Formula, Space group, Theory, Energy relative to the P213 structure [meV/atom]
CoSi (cobalt silicide), No. 194, MACE-MPA-0 (machine-learned potential), 258.4